Computed values

formula, space group, functional, result
trigonal NpNa₂F₆, P321, r²SCAN+U, Np–F nearest-neighbor distance 2.23 Å; Na–F nearest-neighbor distance 2.27 Å
tetragonal La₄NaSe₅, I4/m, r²SCAN+rVV10, Na–Se nearest-neighbor distance 2.99 Å; La–Se nearest-neighbor distance 3.02 Å
triclinic C₁₅H₁₆N₂S, P1̄, r²SCAN+rVV10, H–N nearest-neighbor distance 1.01 Å; C–H nearest-neighbor distance 1.08 Å; C–N nearest-neighbor distance 1.35 Å; C–C nearest-neighbor distance 1.39 Å; C–S nearest-neighbor distance 1.69 Å
tetragonal ZnRhYSi₂, I4̄m2, r2SCAN, Si–Si nearest-neighbor distance 2.35 Å; Rh–Si nearest-neighbor distance 2.44 Å; Zn–Si nearest-neighbor distance 2.44 Å; Y–Si nearest-neighbor distance 3.05 Å
hexagonal Rh₆BaB₄, P6/mmm, r2SCAN, Rh–B nearest-neighbor distance 2.15 Å; Ba–Rh nearest-neighbor distance 3.19 Å
orthorhombic AuLaSrSe₂S, Cmcm, r²SCAN+rVV10, Au–S nearest-neighbor distance 2.59 Å; Au–Se nearest-neighbor distance 2.61 Å; La–S nearest-neighbor distance 2.92 Å; Sr–S nearest-neighbor distance 3.01 Å
Ca2(OH)2BrCl, P3m1, r2SCAN, O–H nearest-neighbor distance 0.97 Å; Ca–O nearest-neighbor distance 2.34 Å; H–Cl nearest-neighbor distance 2.69 Å; H–Br nearest-neighbor distance 2.78 Å
orthorhombic BaTl₂I₄, Cmmm, r²SCAN+rVV10, Ba–I nearest-neighbor distance 3.44 Å; Tl–I nearest-neighbor distance 3.47 Å
cubic PtMnTi₂, Fm3̄m, r2SCAN, Ti–Mn nearest-neighbor distance 2.70 Å; Ti–Pt nearest-neighbor distance 2.70 Å
C12H12EuNaO12, C2221, r²SCAN+rVV10, H–O nearest-neighbor distance 0.97 Å; H–C nearest-neighbor distance 1.08 Å; C–O nearest-neighbor distance 1.25 Å; C–C nearest-neighbor distance 1.38 Å; Na–O nearest-neighbor distance 2.32 Å; Eu–O nearest-neighbor distance 2.33 Å
tetragonal Sn₂In₂Ag₇Mg, I4/mmm, r2SCAN, Ag–Sn nearest-neighbor distance 2.78 Å; Ag–Ag nearest-neighbor distance 2.81 Å; Mg–Ag nearest-neighbor distance 2.81 Å; Ag–In nearest-neighbor distance 2.88 Å
rhombohedral Cu₂IrSr, R3m, r2SCAN, Ir–Cu nearest-neighbor distance 2.47 Å; Cu–Cu nearest-neighbor distance 2.50 Å; Sr–Cu nearest-neighbor distance 2.85 Å
monoclinic VSi₂O₆, C2/c, r²SCAN+U, Si–O nearest-neighbor distance 1.61 Å; V–O nearest-neighbor distance 1.81 Å
orthorhombic Rh₅WZr₆, Immm, r2SCAN, Zr–Rh nearest-neighbor distance 2.81 Å; Zr–W nearest-neighbor distance 2.84 Å
Sm-123 (Cu₃SmBa₂O₇), -, r2SCAN, Cu–O nearest-neighbor distance 1.85 Å; Sm–O nearest-neighbor distance 2.43 Å; Ba–O nearest-neighbor distance 2.75 Å
monoclinic ZnY₂Ge₂, C2/m, r2SCAN, Zn–Ge nearest-neighbor distance 2.52 Å; Ge–Ge nearest-neighbor distance 2.59 Å; Y–Ge nearest-neighbor distance 2.95 Å
K5Na3Cl8, R-3m, r²SCAN+rVV10, Na–Cl nearest-neighbor distance 2.88 Å; K–Cl nearest-neighbor distance 3.00 Å
hexagonal PbCuDy, P6₃/mmc, r2SCAN, Cu–Pb nearest-neighbor distance 2.63 Å; Dy–Cu nearest-neighbor distance 3.22 Å
rhombohedral Bi₆O₈S, R3̄, r2SCAN, Bi–O nearest-neighbor distance 2.10 Å; Bi–S nearest-neighbor distance 3.04 Å
monoclinic MnAg₃I₂Cl₆, C2/m, r²SCAN+U+rVV10, Mn–Cl nearest-neighbor distance 2.30 Å; Ag–Cl nearest-neighbor distance 2.53 Å; Ag–I nearest-neighbor distance 2.79 Å
A15 V₃Si, -, r2SCAN, V–V nearest-neighbor distance 2.34 Å; V–Si nearest-neighbor distance 2.61 Å
monoclinic IrBa₈O₂, C2/m, r²SCAN+rVV10, Ba–O nearest-neighbor distance 2.40 Å; Ba–Ir nearest-neighbor distance 2.99 Å
trigonal IrLaNa₂H₈, P3̄m1, r2SCAN, Ir–H nearest-neighbor distance 1.67 Å; Na–H nearest-neighbor distance 2.24 Å; La–H nearest-neighbor distance 2.56 Å
rhombohedral Mg₉Si₅, R32, r2SCAN, Si–Si nearest-neighbor distance 2.47 Å; Mg–Si nearest-neighbor distance 2.64 Å
orthorhombic Ni₂Mg₂Ge, Immm, r2SCAN, Ni–Ge nearest-neighbor distance 2.31 Å; Mg–Ni nearest-neighbor distance 2.73 Å
LaScZn, P4/nmm, r2SCAN, Sc–Zn nearest-neighbor distance 2.78 Å; La–Zn nearest-neighbor distance 2.95 Å
tetragonal Sn₂Cu₂Ba, P4/nmm, r2SCAN, Cu–Sn nearest-neighbor distance 2.66 Å; Ba–Cu nearest-neighbor distance 3.52 Å
MnInO3, P-1, r²SCAN+U, Mn–O nearest-neighbor distance 1.90 Å; In–O nearest-neighbor distance 2.08 Å
tetragonal Sn₂Mg₆La, P4/mmm, r2SCAN, Sn–Sn nearest-neighbor distance 2.86 Å; Mg–Sn nearest-neighbor distance 2.89 Å; Mg–Mg nearest-neighbor distance 3.18 Å; La–Sn nearest-neighbor distance 3.51 Å
monoclinic K₂CN₂, C2/m, r2SCAN, C–N nearest-neighbor distance 1.24 Å; K–N nearest-neighbor distance 2.78 Å
PdS2, C2/m, r²SCAN+rVV10, S–S nearest-neighbor distance 2.08 Å; Pd–S nearest-neighbor distance 2.35 Å
orthorhombic TiBaTe₃, C222₁, r²SCAN+rVV10, Ti–Te nearest-neighbor distance 2.64 Å; Ba–Te nearest-neighbor distance 3.72 Å